MACE-MPA-0 (machine-learned potential) predicts that monoclinic Ga1 N6 Sc5 (No. 10) has a cell volume per atom of 11.2 Å3/atom.
DFT-HSE06 predicts that cubic Cu4 Pt1 Ta1 (No. 216) has a cell volume per atom of 12.9 Å3/atom.